Simulation summary

2H-WSe2 (P63/mmc) with Nb on 4.17% of the W sites (6.7×10²⁰ cm⁻³), bulk layered crystal, periodic array of neutral dopants, at the undoped r2SCAN+rVV10 lattice, no spin-orbit coupling
functional: HSE06 on r2SCAN+rVV10 geometries
remark: this method missed its lab check; the sampled k-points may miss some valleys
optical effective mass (undoped host with as many holes in jellium): 0.757 m_e
unscreened plasma energy (undoped host with as many holes in jellium): 1.11 eV

SiOₓ (amorphous, x = 1.5, cell formula Si44O66), reaction Si-Si + HF → Si-F + H-Si of one molecule with one Si-Si bond, at one 2.33 Å bond selected for low transition-state energy, attacked Si coordinated by 2 O and 2 Si, leaving Si by 2 O and 2 Si, its other bonds at 101°, 111° and 122° to the breaking bond
functional: r2SCAN on r2SCAN+rVV10 geometries
remark: barely checked against measurements; the glass is a bond-switching model; probably about 0.2 eV too low, to judge by coupled cluster on molecules; the highest of 2 saddles
transition-state energy (relative to the free gas and the empty glass): 0.68 eV
activation barrier (from the molecule's lowest state beside the bond): 0.98 eV

the gas-phase dissociative ionization e⁻ + RuCp(allyl)(CO) → RuCp(CO)⁺ + allyl + 2 e⁻
functional: B2GP-PLYP-D3(BJ)//ωB97X-D3(BJ)
remark: not checked against measurements
thermochemical threshold energy at 0 K: 10.33 eV

Ni_Rh defect 2.3 Å beneath the Al/Rh-terminated (110) surface of RhAl
functional: r2SCAN+rVV10 on rescaled rev-vdW-DF2 geometries
remark: the same calculation in rev-vdW-DF2 missed its lab check on pure metals
substitution energy (Ni taken from ferromagnetic solid Ni, Rh returned to solid Rh): 1.03 eV
segregation energy (from the like site 4.3 Å deep, negative if this site is favored): -0.21 eV

SiBr3I(ads) → SiBr2I(ads) + Br(ads) on Si-terminated Mo3Si(110)
functional: RPBE//rev-vdW-DF2
remark: DFT didn't follow the whole path
energy of the transition state relative to the gas-phase reactant: 0.35 eV

non-crystalline In-Zn oxide of metal composition In:Zn = 1:5, Zn atom (bonded to 4 O at 1.92 to 2.08 Å), pristine, quenched model 2
functional: HSE06 on r2SCAN geometries
remark: such values missed their lab check; a learned potential made the glass
quadrupole coupling C_Q of ⁶⁷Zn: 22.4 MHz

interstitial Co in amorphous HfSiO4, net charge +3, mean of per-cell minimum-energy sites
functional: DFT (r2SCAN)
remark: this method missed its lab check; a learned potential made the glass
distance from Co to its nearest atom: 1.77 Å

the gas-phase dissociative ionization e⁻ + Si(nPr)Cl3 → Si(nPr)Cl2 + Cl⁺ + 2 e⁻
functional: PBE0-D3(BJ)//ωB97X-D3(BJ)
remark: not checked against measurements
thermochemical threshold energy at 0 K: 17.66 eV

amorphous In-Ga-Zn oxide (In:Ga:Zn = 3:1:2), O atom (bonded to 1 In and 2 Zn at 1.93 to 2.05 Å), defect-free, quenched sample 6
functional: DFT (r2SCAN)
remark: such values missed their lab check; a learned potential made the glass
quadrupole coupling C_Q of ¹⁷O: 2.96 MHz
field-gradient asymmetry η: 0.57

orthorhombic tantalum(V) nitride, Br_N defect, 8f Wyckoff site, 3 Ta neighbours, mean distance 2.01 Å
functional: DD-RSH-CAM + a hydrogenic model with r2SCAN's band mass
transition level above valence band (+2/+1): 2.29 eV
transition level below conduction band (+2/+1): 0.01 eV
transition level above valence band (+1/0): 2.30 eV
transition level below conduction band (+1/0): 0.00 eV

gas-phase ion-pair formation e⁻ + C6H5Br → C6H4Br⁺ (SMILES Brc1[c]cccc1) + H⁻ + e⁻, parent molecule: bromobenzene
functional: CCSD(T)//ωB97X-D3(BJ)
remark: not checked against measurements
thermochemical threshold energy at 0 K: 12.70 eV

bixbyite indium sesquioxide, Mn diffusing interstitially, path: the lowest for long-range travel, charge +3
functional: DFT (r2SCAN)
remark: depends on the cell's size; not checked against measurements
migration barrier: 0.74 eV